Fe<sub>3</sub>Sn<sub>2</sub>Ge (P6/mmm, hexagonal) by GGA-PBEsol => total magnetic moment per atom 0.00 μB per atom
cubic Laves phase ThIr<sub>2</sub> by r²SCAN => current spin polarization P (majority minus minority) 0.00 %, lowest intraband plasma frequency over all polarization directions 4.17 eV, maximum plasma frequency over all directions 4.17 eV, resistivity scaling figure of merit ρ<sub>0</sub> × λ 10.4 10⁻¹⁶ Ω m², ρλ along the best axis 10.4 10⁻¹⁶ Ω m², ρ<sub>0λ</sub> along the worst transport axis 10.4 10⁻¹⁶ Ω m²
Pd<sub>6</sub>B (Fddd, orthorhombic) by r²SCAN => heat of formation -0.20 eV per atom
RbNa2Cu3P2 (R-3m) by DD-r²SCANH with spin-orbit coupling => difference between the lowest direct and fundamental band gaps (E<sub>dir</sub> − E<sub>g</sub>) in DD-r2SCANH 0.00 eV